Within DFT-r2SCAN, La2Rh2H5 [Imma] is found to have a mean Bader atomic volume of lanthanum of 20.5 Å^3, a mean Bader atomic volume of rhodium of 20.0 Å^3 and a mean Bader atomic volume of hydrogen of 5.2 Å^3.
Na6AuBr8 [I4/mmm] was studied in DFT-HSE06, where its computed bandgap equals 1.4 eV.
Within DFT-r2SCAN, CaGaSi [P-6m2] is found to have a cell volume per atom of 21 A^3/atom.
Within r2SCAN+rVV10, DyBiBr₆ (dysprosium bismuth bromide) [C2] is found to have a hole DOS effective mass of 4.7 m_0, an effective DOS N_v (T = 300 K) of 2.6e+20 cm^-3 and an E(VB) − E(VB−1) of 0.19 eV.